{"formula": "tetragonal SnHgCuAgS4", "sg": "I-4, tetragonal", "xc": "PET-OMAD-S (machine-learned potential)", "lowest optical phonon frequency at Γ (imaginary shown as negative) [cm^-1]": 28.97}
{"formula": "orthorhombic Co2InAsP", "sg": "Fmm2, orthorhombic", "xc": "MACE-MPA-0 (machine-learned potential)", "remark": "doubtful: it relaxed to a cell whose proportions differ from the given one's by over 8%", "bulk elastic modulus [GPa]": 83}
{"formula": "β-KrF2", "sg": "P42/mnm", "experimental value": "KrF2 (solid): formation enthalpy = 15.5 kJ/mol (298 K)", "xc": "PET-MAD-S 1.6 (machine-learned potential)", "remark": "doubtful: it includes the strain energy of another functional's geometry", "heat of formation [eV atom⁻¹]": -0.06}
{"formula": "orthorhombic Al4Ag5", "sg": "Immm, orthorhombic", "case": "-2.4% biaxial strain in the (010) plane", "xc": "LAK", "average DOS within approximately ±0.2 eV of the Fermi level [states/eV per atom]": 0.314}
{"formula": "monoclinic Ag2Mn2AsS6", "sg": "C2, monoclinic", "xc": "r2SCAN meta-GGA", "remark": "doubtful", "average DOS within approximately ±0.4 eV of the Fermi level [states/eV per atom]": 0.278, "degree of spin polarisation around E_F [%]": 74.98}
{"formula": "tetragonal GaLiCl4", "sg": "I-4, tetragonal", "xc": "HSE06 hybrid DFT", "remark": "doubtful: two programs disagree under PBEsol", "a [Å]": 5.947, "lattice constant c [Å]": 9.949, "mean nearest-neighbor separation [Å]": 2.222, "min. Ga–1NN distance [Å]": 2.188, "distance from gallium to the furthest atom in its first coordination sphere [Å]": 2.188}
{"formula": "NaGaTe2", "sg": "P-4m2", "case": "+0.5% biaxial strain in the (001) plane", "xc": "PBE0", "computed band gap E_g [eV]": 1.78}
{"formula": "hexagonal Al23Cr4", "sg": "P6_3/mmc, hexagonal", "xc": "r2SCAN meta-GGA", "computed band gap E_g [eV]": 0.00}
{"formula": "rhombohedral CdPb4S2Se3", "sg": "R3m, rhombohedral", "case": "at 8 GPa", "xc": "GGA-PBEsol", "atomic volume [Å³ per atom]": 23.4}
{"formula": "hexagonal PuNaCO5", "sg": "P6_3/mmc, hexagonal", "case": "+1.2% biaxial strain in the (11-20) plane", "xc": "r2SCAN meta-GGA", "largest atomic spin magnetic moment [μB]": 2.417, "E_strain [meV atom⁻¹]": 1.029, "half-trace of the in-plane stress tensor (compression negative) [GPa]": 1.043}
{"formula": "Y4AsC2Se", "sg": "P2/m", "xc": "HSE06 hybrid DFT", "computed band gap E_g [eV]": 0.00}
{"formula": "cubic SnFeBe4", "sg": "F-43m, cubic", "xc": "BEEF-vdW", "aggregate compressional wave velocity V_P [km/s]": 6.785, "polycrystalline transverse sound velocity [km/s]": 3.966, "elastic-constant Debye temperature T_D [K]": 605.4}
{"formula": "orthorhombic ordered Mg0.25Cd0.75Te", "sg": "Amm2, orthorhombic", "xc": "vdW-DF-C09", "remark": "doubtful: it includes the strain energy of another functional's geometry", "total energy with respect to the I-42m-ordered phase [meV atom⁻¹]": -0.454}
{"formula": "Cs2TiI6", "sg": "Fm-3m", "xc": "optB88-vdW", "atomic volume [Å³ per atom]": 42.4}
{"formula": "cubic TiMg6O8", "sg": "Fm-3m, cubic", "case": "+1% uniaxial strain along [001]", "xc": "LAK", "computed E_g (direct) [eV]": 4.453}
{"formula": "orthorhombic ordered Ba0.5Ca0.5TiO3", "sg": "Amm2, orthorhombic", "xc": "r2SCAN meta-GGA", "conduction-band effective mass [m₀]": 0.73}
{"formula": "In2AlTeSe2", "sg": "Cm", "case": "-1% biaxial strain in the (001) plane", "xc": "HSE06+D3", "computed E_g (direct) [eV]": 1.762, "E_strain [meV atom⁻¹]": 1.660, "half-trace of the in-plane stress tensor (compression negative) [GPa]": -0.866}
{"formula": "orthorhombic IrAsTe", "sg": "Pca2_1, orthorhombic", "case": "-2.25% uniaxial strain along [010]", "xc": "r2SCAN meta-GGA", "conduction-band effective mass [m₀]": 0.77}
{"formula": "SrNS4", "sg": "P-1", "xc": "GGA-PBEsol", "heat of formation [eV atom⁻¹]": -0.49}
{"formula": "cubic perovskite BaSiO3", "sg": "Pm-3m, cubic", "experimental value": "BaSiO3 (P212121): formation enthalpy = -1623.6 kJ/mol (298 K)", "xc": "RPA@r²SCAN", "heat of formation [eV atom⁻¹]": -2.80}
{"formula": "tetragonal ZnPtRhTi", "sg": "I-4m2, tetragonal", "xc": "HSEsol", "computed band gap E_g [eV]": 0.00}
{"formula": "hexagonal GaFe6Si", "sg": "P-6m2, hexagonal", "xc": "GGA-PBEsol", "atomic volume [Å³ per atom]": 11.2}
{"formula": "monoclinic Y3ScGeBiTe2", "sg": "Pm, monoclinic", "xc": "HSE06 hybrid DFT", "heat of formation [eV atom⁻¹]": -1.32}
{"formula": "gamma-TeO2", "sg": "P2_12_12_1, orthorhombic", "case": "+2.25% shear strain between [010] and [100]", "xc": "HSE06 hybrid DFT", "conduction-band effective mass [m₀]": 0.70}